DFT results

* Nb3CON (space group Imm2, #44): DFT (r2SCAN) E_f -1.3 eV/atom
* HfZrN2 (space group R-3m, #166): rSCAN E_f -2.0 eV/atom
* β-BaHfP2O8: DFT (PBEsol) E_f -2.9 eV/atom
* zinc monoantimonide (ZnSb) (space group P-1, #2): hybrid DFT (HSE06) (remark: doubtful: it includes the strain energy of another functional's geometry) E_f -0.1 eV/atom; vs experiment: ZnSb (Pbca): formation enthalpy -3.5 kcal/mol (298 K)
* Cd3Hg2S4Te (space group Imm2, #44): DFT (PBEsol) E_f -0.4 eV/atom
* Ga2B2AsBi3 (space group C2, #5): DFT (PBEsol) E_f 0.4 eV/atom
* CeSH (space group P6_3/mmc, #194): DFT (PBEsol) E_f -1.5 eV/atom
* Ag2CdGeSeTe3 (space group Cm): MACE-MPA-0 (machine-learned potential) E_f -0.2 eV/atom
* AuInTe2 (space group I-42d, #122): AM05 E_f -0.2 eV/atom
* YPtAs (space group P-6m2, #187): PBEsol+SOC E_f -1.2 eV/atom
* Cu2In4BiSbTe4 (space group C222, #21): DFT (r2SCAN) E_f -0.3 eV/atom
* Ca2Rh3In (space group R-3m): hybrid DFT (HSE06) E_f -0.6 eV/atom
* AuGaSTe (space group I2_12_12_1, #24): DFT (PBEsol) E_f -0.2 eV/atom
* KLiCdO2 (space group P3m1, #156): DFT (PBEsol) E_f -1.3 eV/atom
* Pb6S2Se3Te (space group P2/m, #10): DFT-LDA (remark: doubtful: it includes the strain energy of another functional's geometry) E_f -0.5 eV/atom
* HfZrNbTe6 (space group P3m1, #156): rVV10 E_f -0.6 eV/atom
* antiperovskite Ba3SnO (space group Pm-3m, #221): SevenNet-0 (machine-learned potential) E_f -1.5 eV/atom
* MnAlH6 (space group R-3, #148): RPA@PBEsol (remark: doubtful: it includes the strain energy of another functional's geometry) E_f 0.2 eV/atom
* Hf3Zn2CdGa6 (space group C2/m, #12): N12 E_f -0.4 eV/atom
* HPbSI (space group C2/m, #12): optPBE-vdW E_f -0.6 eV/atom
* Cd6S3Se2Te (space group P3m1, #156): DFT (r2SCAN) E_f -0.7 eV/atom
* Mg4MoTeO10 (space group Amm2, #38): GAM E_f -1.8 eV/atom
* KLiMgSe2 (space group I-4m2, #119): RPA@r2SCAN E_f -1.5 eV/atom
* NaCdClBr2 (space group P2_1/m, #11): DFT (r2SCAN) E_f -1.5 eV/atom
* Zr2CN (space group Pmma, #51): DFT (r2SCAN) E_f -1.4 eV/atom
* RhAu2Zn4 (space group I4/mmm, #139): AM05 (remark: doubtful: it includes the strain energy of another functional's geometry) E_f -0.2 eV/atom
* AgIrS2 (space group R-3m, #166): MACE-MPA-0+D3(BJ) (machine-learned potential) E_f -0.2 eV/atom
* V2Ir3Al (space group P4/mmm, #123): DFT-LDA (remark: doubtful: it includes the strain energy of another functional's geometry) E_f -0.6 eV/atom
* Hf2SnSSe5 (space group Cm): HSE06+D3(BJ) E_f -1.2 eV/atom
* SrMgO2 (space group P4/nmm): DFT (r2SCAN) E_f -2.9 eV/atom
* CaCdSi (space group P63/mmc): optB86b-vdW E_f -0.4 eV/atom
* In2Sn (space group P6_3/mmc, #194): r2SCAN+SOC E_f 0.1 eV/atom